When a Cl atom (bonded to Si, and to Mo of the surface; one of 2 alike) of intact adsorbed SiMeCl3 on pristine Mo(110) (areal coverage of 0.89 per square nanometer) is calculated with r2SCAN+rVV10 (remark: at best metastable, as a reacted form is lower), the d_Cl-Si is 2.08 Å, the Cl(adsorbate)-Mo(surface) bond distance is 2.72 Å and the z − z(top heavy atom of the adsorbate-free surface) is 2.8 Å.